Calculated properties

According to r2SCAN, orthorhombic Nb₂VRu₃ in No. 51 has a Bader volume averaged over Nb sites of 13.2 Å^3, a Bader volume averaged over V sites of 9.4 Å^3 and a Bader volume averaged over Ru sites of 18.0 Å^3.
According to r2SCAN, orthorhombic MgNi₅Al₆ in No. 65 has a Bader volume averaged over Mg sites of 5.0 Å^3, a Bader volume averaged over Ni sites of 19.5 Å^3 and a Bader volume averaged over Al sites of 7.9 Å^3.
At the r2SCAN level, triclinic Au₅In₄Ge in No. 1 shows a Bader volume averaged over Au sites of 23.8 Å^3, a Bader volume averaged over In sites of 19.3 Å^3 and a Bader volume averaged over Ge sites of 17.0 Å^3.
According to r²SCAN+rVV10, triclinic NpSe₄Br₆ in No. 2 has a Bader volume averaged over Np sites of 19.5 Å^3, a Bader volume averaged over Se sites of 26.6 Å^3 and a Bader volume averaged over Br sites of 37.3 Å^3.